KCuH2O2 in C2, at 5 GPa
functional: PW91
mean electron mass: 0.75 m_e

KTaO3 in Pm-3m, cubic, -4.5% uniaxial strain along [111], other dimensions held
functional: rVV10
remark: doubtful: the result may have an error that comes from the set-up or the analysis
mean electron mass: 0.40 m_e
measured: unstrained KTaO3 (perovskite, Pm-3m): electron mass 0.8 m_e (density-of-states, Seebeck coefficient)

SnGeS3Se in P1, +3% biaxial strain in the (001) plane
functional: DFT-LDA
mean electron mass: 0.27 m_e

BaSrHf2O6 in P4/mmm, tetragonal
functional: RPBE
mean electron mass: 0.48 m_e

CuAlC2O6 in R-3
functional: revPBE
mean electron mass: 1.21 m_e

Ba3HfTi2O9 in P4/mmm, tetragonal
functional: rSCAN
mean electron mass: 0.72 m_e

Ba3CaMg2B3O9F3 in R3
functional: GGA-PBE
mean electron mass: 0.51 m_e

Ge2HfZrO6 in R3m, rhombohedral
functional: AM05
remark: doubtful
mean electron mass: 0.79 m_e